CdMgSeTe in Pmn21, on the lattice of HgMgSeTe | DFT-LDA | mean electron mass 0.11 m_e
rhombohedral NaScS2 in R-3m, rhombohedral, -1.5% uniaxial strain along [11-20] | SevenNet-0+D3(BJ) (machine-learned potential) | volume 19.2 Å³/atom
SnGe3Te4 in Pmmm | r2SCAN meta-GGA | lattice constant a 4.287 Å | lattice constant b 6.085 Å | lattice constant c 8.601 Å | density 6.269 g/cm³ | mean distance to the nearest neighbour 3.003 Å | shortest distance from Ge to its first shell of neighbours 2.963 Å
tetragonal Mg5PdIn2 in I4/mmm, tetragonal, +1% biaxial strain in the (001) plane | r2SCAN meta-GGA | energy relative to the unstrained cell 1.197 meV/atom | mean in-plane stress, positive in tension 0.945 GPa
orthorhombic carbon ditelluride in Ibam, orthorhombic | r2SCAN+D3(BJ) | shear modulus (Hill average) 4.24 GPa | Young's modulus (Hill average) 10.68 GPa | Poisson's ratio (Hill average) 0.259
Sc4SiGeO10 in I-4m2 | RS-DDH | calculated band gap 5.41 eV
hexagonal strontium oxide in P6_3/mmc, hexagonal, +2% biaxial strain in the (11-20) plane, other dimensions held | DFT (PBEsol) | mean electron mass 0.32 m_e; vs measured: unstrained SrO (Fm-3m): electron mass = 0.77 m_e (polaron, Hall mobility)
monoclinic KAuCdS2 in P2/c, monoclinic | r2SCAN meta-GGA | mean electron mass 0.43 m_e
A15 V3Al, +0.5% biaxial strain in the (001) plane | SevenNet-l3i5 (machine-learned potential) | volume 13.7 Å³/atom
rhombohedral ZnFeCr3AlSe8 in R3m, rhombohedral | r2SCAN meta-GGA (remark: not the ground state) | net moment 0.93 μB/atom
orthorhombic In3BAs4 in Imm2, orthorhombic | PET-MAD-S 1.6 (machine-learned potential) | energy of formation 0.11 eV/atom
wurtzite CdTe in P63mc, +1.5% shear strain between [0001] and [11-20] | MACE-MPA-0 (machine-learned potential) | energy relative to the unstrained cell 0.257 meV/atom | shear stress 0.149 GPa
tetragonal Li2CaAsP in I4mm, tetragonal | PET-MAD-S 1.6 (machine-learned potential) | volume 18.1 Å³/atom
monoclinic La2NSF in C2/m, monoclinic | r2SCAN meta-GGA | volume 21.4 Å³/atom
HgCd3Se3Te in P3m1, on the lattice of HgZn3Se3Te | DFT (PBEsol) | calculated band gap 0.00 eV
monoclinic indium monoselenide in C2/m, monoclinic, -0.5% biaxial strain in the (100) plane | PET-MAD-S 1.6+D3(BJ) (machine-learned potential) (remark: doubtful: it relaxed to a cell whose proportions differ from the given one's by over 8%) | volume 26.7 Å³/atom
rhombohedral ScHI2 in R3m, rhombohedral | r2SCAN+D3(BJ) | calculated band gap 2.26 eV
Au5Co in Cmmm | SevenNet-0 (machine-learned potential) | bulk modulus 142 GPa
tetragonal TiCoCu in I4mm, tetragonal, at 7.5 GPa | AM05 | calculated band gap 0.00 eV
orthorhombic Ta6NbWC4N4 in Fmm2, orthorhombic | HSE06 hybrid DFT | density of states within about 0.4 eV of the Fermi level 0.348 states/eV per atom
hexagonal Pt6In2SnSb in P-6m2, hexagonal | GAM | density of states within about 0.2 eV of the Fermi level 0.484 states/eV per atom
orthorhombic LaY4 in Cmmm, orthorhombic | rVV10 (remark: doubtful: it includes the strain energy of another functional's geometry) | energy relative to the R-3m structure 12.33 meV/atom
tetragonal Cr2FeGaN in P4/mmm, tetragonal | DFT-LDA | orbital moment of the most magnetic element 0.062 μB | Poisson's ratio (Hill average) 0.285 | longitudinal speed of sound in a polycrystal 7.641 km/s | transverse speed of sound in a polycrystal 4.189 km/s | elastic Debye temperature 639.7 K
monoclinic C2P4O4Se3 in C2/c, monoclinic | r2SCAN+D3(BJ) | density 2.963 g/cm³ | mean distance to the nearest neighbour 1.716 Å | lattice constant a 14.58 Å | lattice constant b 9.629 Å | lattice constant c 8.604 Å | β of the conventional cell 123.6 °
monoclinic SrPb2SnTe3S in Pm, monoclinic | B3LYP | calculated band gap 1.55 eV
tetragonal barium thioaluminate in I422, tetragonal | DFT-LDA (remark: doubtful: it includes the strain energy of another functional's geometry) | energy of formation -1.59 eV/atom
HfVPt2Se8 in P2/m, spins alternating (010) planes | r2SCAN+D3(BJ) | net moment 0.02 μB/atom
trigonal ordered WS1.75Te0.25 in P3m1, trigonal | rVV10 | bulk modulus 58 GPa
Heusler MnCo2Sn | OFR2 | density of states within about 0.2 eV of the Fermi level 0.340 states/eV per atom | mean Fermi velocity 5.292 10⁵ m/s | spin polarisation near the Fermi level 74.43 % | largest spin moment on one atom 3.229 μB; vs measured: ordered moment = 3.6 μB (L2_1, for Mn)
B1 indium phosphide, +0.8% uniaxial strain along [110] | DFT (PBEsol) | density of states within about 0.2 eV of the Fermi level 0.527 states/eV per atom | mean Fermi velocity 7.514 10⁵ m/s | energy relative to the unstrained cell 0.411 meV/atom | uniaxial stress, positive in tension 0.788 GPa
monoclinic mercury(II) cyanamide in P2_1/c, monoclinic, -0.5% biaxial strain in the (001) plane | DFT-LDA | calculated smallest direct gap 2.091 eV
monoclinic Mg2Sc2Pd3Pt9 in Cm, monoclinic, Cm order with 33% unlike pairs | r2SCAN+SOC (remark: doubtful: it includes the strain energy of another functional's geometry) | energy relative to the I4/mmm order 2.434 meV/atom